Calculated properties

## amorphous In-Ga oxide (In:Ga = 1:5), Ga atom (bonded to 4 O at 1.82 to 1.91 Å), defect-free, quenched sample 2
HSE06 on r²SCAN geometries results
remark: such values missed their lab check; a learned potential made the glass
quadrupole coupling C_Q of ⁷¹Ga: 13.8 MHz